DFT results

formula, space group, case, method, remark, result
β-N4Si3, -, "Ti–Al complex (Ti_Si–Al_Si), charge 0, spin 1/2, about C1 symmetry, nucleus: Si with 4 N at 1.72 to 1.77 Å, 1.77 Å from the atom with the most spin, the lower in isotropic coupling's size of 2 such", HSE06, the isotropic part lacks core polarization, ²⁹Si HFC Axx (principal value of smallest magnitude) 24.5 MHz; ²⁹Si hyperfine parameter A2 (principal values ordered by magnitude) 24.6 MHz; ²⁹Si HF tensor principal value Aii (largest in magnitude) 25.2 MHz
the reaction Ir(CH2CHCH2)(CO)3* → Ir(CO)3* + CH2CHCH2* on Ir(111) precovered with 5.6 CO per nm², -, 1.61 nm² cell, RPBE//rev-vdW-DF2, "the barrier may be far too high, as the path may not begin at the reactant's lowest pose", "TS energy vs. gas-phase reactant 0.97 eV; transition-state destabilization relative to the clean surface, both energies referenced to the gas (positive = less stable) 1.81 eV"
R3m InGaZnO4 with Ti substituted for 4% of the Zn atoms (4.9×10²⁰ cm⁻³), -, "crystal with Ga and Zn in separate layers, periodic array of neutral dopants, at the undoped r2SCAN lattice, no spin-orbit coupling", LAK on r²SCAN geometries, not checked against measurements, free-electron density normalized to the dopant density (n/N_dop) 2
surface reaction TiI4(ads) + Si(ads) → TiI3(ads) + SiI(ads) on Si/Ti-terminated Ti5Si3(0001), -, -, optB88-vdW//rev-vdW-DF2, "the same calculation in rev-vdW-DF2 missed its lab check; the program warned about an electronic state; only an estimate, as no saddle converged", Ea relative to separately adsorbed reactants 0.49 eV
BN, F-43m, "Mn on B's site, net spin 1 μB at charge +1 and 2 μB at charge 0, in a metastable form at charge 0", HSE06 + one-dimensional multiphonon theory, "a lower electronic state was found; other routes probably dominate; such values missed their lab check badly, and real capture can be far faster", "direct nonradiative multiphonon hole capture cross section at T = 300 K, initial charge state 0 5.8e-21 cm²; direct nonradiative multiphonon hole capture cross section at T = 150 K, initial charge state 0 3.6e-21 cm²; direct nonradiative multiphonon hole capture cross section at T = 450 K, initial charge state 0 1.4e-20 cm²; hole capture coefficient Cp at 300 K by direct multiphonon capture, initial charge state 0 6.7e-14 cm³/s; apparent activation energy Eσ for hole capture at charge 0, from the cross-section near 300 K 0.04 eV"
beta-Ga2O3, C2/m, "Pd on Ga's site, on the Ga site with 6 O neighbours at a mean 2.00 Å, net spin 0 μB at charge +1 and 1 μB at charge 0", r²SCAN, "from an extrapolated curve; such barriers missed their lab check, and real ones can be far lower", "classical thermal barrier for electron capture from the 1D configuration-coordinate model, starting charge state +1 0.01 eV"
freestanding (001)-oriented tetragonal Hf0.5Zr0.5O2 (P42/nmc) thin film with a thickness of 6 cation layers, -, "indexed on a 3.6 × 3.6 × 5.2 Å cell, Hf and Zr in alternate planes, with 1 × (3 O replaced by 2 N) on each face per 26 Å² cell", PBEsol on r²SCAN+rVV10 geometries, "not checked against measurements; the film left that phase as it relaxed, and what it became depends on the search; the bare film is only metastable", "E_sub per 2 N replacing 3 O (bare film reference, NH3 source, H2O by-product, negative if favorable) 4.671 eV"
bare anatase TiO2(101), -, "reaction Ti* + 2 GaCl3(g) → [2 Ga in Ti's place, with 2 Cl adsorbed]* + TiCl4(g) at a top Ti atom (originally bonded to 5 O), 1.55 nm² cell", ωB97M-V//r²SCAN+rVV10, not checked against measurements, energy change of the conversion reaction -1.09 eV
amorphous Si52N56H16 (a model of Si-rich SiN:H at 13 at.% H concentration), -, "reaction Si-H + HBr → Si-Br + H2 of one molecule with one Si-H bond, at one 1.48 Å bond picked for a low transition state, with the attacked Si bonded to 1 H and 3 N, and the leaving H to 1 Si", r²SCAN on r²SCAN+rVV10 geometries, "barely checked against measurements; the glass is a bond-switching model; probably about 0.2 eV too low, to judge by coupled cluster on molecules", saddle-point energy (isolated molecule + pristine glass taken as zero) 0.99 eV; reaction barrier measured from the molecule's most stable state beside the bond 1.05 eV
a-InGaZnO (In:Ga:Zn = 4:1:1), -, "In atom (bonded to 6 O; 3.60 Å from the defect) at an O vacancy (charge +2; the missing O was bonded to 3 In and 1 Ga; nearest metals Ga at 2.3 Å, In at 2.6 Å, In at 2.6 Å, In at 2.6 Å and Zn at 2.7 Å)", LAK on r²SCAN geometries, "such values missed their lab check, which had only other elements; a learned potential made the glass; the sign means little, as η is near 1", ¹¹⁵In NQCC (C_Q) 251 MHz
bare Si(111)-(2×2) surface with adatoms, -, "reaction H2S(g) → SH* + H* (dissociative adsorption; SH goes to the Si adatom and H to the Si rest atom) at an adatom and the nearest rest atom (bare Si and bare Si), 1.54 nm² cell", RPBE//r²SCAN+rVV10, not checked against measurements, "adsorption energy prior to reaction, negative for binding -0.07 eV; reaction energy from separated reactants to product -1.87 eV"
Mg on Ga's site with added H near the interface of Al2O3 on GaN(0001), -, "3.5 Å into the GaN from interface 1, the Ga face, (0001), of GaN against Al2O3", HISS, one site in one model; its depth differs with its charge; not checked against measurements, "final-minus-initial energy of the passivation reaction, exchanging atoms with molecular H2, at EF = Ev + Eg/2 of GaN -0.66 eV"